At the r2SCAN+rVV10 level, P4Se4 (10-2) [P2_1/c, monoclinic] shows a surface energy of 0.18 J/m².
At the r2SCAN+rVV10 level, the (001) surface of Ba2MgAl7 [C222] shows a surface energy of 1.02 J/m².
At the r²SCAN level, AgSi29N40 (100) [P1, triclinic] shows a surface energy of 2.24 J/m².
At the r²SCAN level, Pd7Fe5 (20-1) [C2/m, monoclinic] shows a surface energy of 1.71 J/m².
At the r²SCAN level, Pd2La2O7 (331) [Fd-3m, cubic] (remark: may be polar) shows a surface energy of 1.28 J/m².
At the r²SCAN level, Ga3IrTi2 (21-30) [P6_3/mmc, hexagonal] shows a surface energy of 1.49 J/m².
At the r²SCAN level, AgAsO3 (2-1-13) [R-3, rhombohedral] shows a surface energy of 0.55 J/m².
At the r²SCAN level, the (101) surface of LiRu2O6 [P42/mnm] shows a surface energy of 0.55 J/m².
According to r2SCAN+rVV10, the (112) surface of Sc3RuC4 [Immm] has a surface energy of 1.96 J/m².
At the r²SCAN level, PdNdSb (10-13) [P6_3/mmc, hexagonal] shows a surface energy of 0.99 J/m².
According to r²SCAN, AlCr3B4 (111) [Pmmm, orthorhombic] has a surface energy of 2.41 J/m².
According to r2SCAN+rVV10, MgAg2SiTe4 (110) [I-4, tetragonal] has a surface energy of 0.52 J/m².
At the r²SCAN level, InNiMg (001) [Fddd, orthorhombic] (without spin polarization) shows a surface energy of 1.04 J/m².
At the r²SCAN level, Cd24Mg7PbTe32 (113) [Fmm2, orthorhombic] shows a surface energy of 0.39 J/m².
At the r²SCAN level, the (11-20) surface of Mg7HgZn4O12 [P3m1] shows a surface energy of 1.76 J/m².
According to GGA-PBEsol, In6ZrCe (111) [P4/mmm, tetragonal] has a surface energy of 0.99 J/m².
According to r²SCAN, β-copper(I) thiocyanate (11-20) [P6_3mc, hexagonal] has a surface energy of 0.11 J/m².
At the r2SCAN+rVV10 level, the (112) surface of Th2In [I4/mcm] shows a surface energy of 1.34 J/m².
According to r2SCAN+rVV10, the (101) surface of Ti3Ge [I-4] has a surface energy of 2.11 J/m².
According to r²SCAN, InY2 (100) [Pnma, orthorhombic] has a surface energy of 1.10 J/m².
According to r²SCAN, Zn2Ti3N (310) [P4_132, cubic] has a surface energy of 2.13 J/m².
At the r²SCAN level, InCa2PN4 (101) [I-4, tetragonal] (remark: may be polar) shows a surface energy of 1.27 J/m².
At the r²SCAN level, Bi2TaLu6 (21-30) [P-62m, hexagonal] shows a surface energy of 0.98 J/m².
At the r2SCAN+rVV10 level, the (110) surface of Li2GeTe3 [Cmc21] shows a surface energy of 0.34 J/m².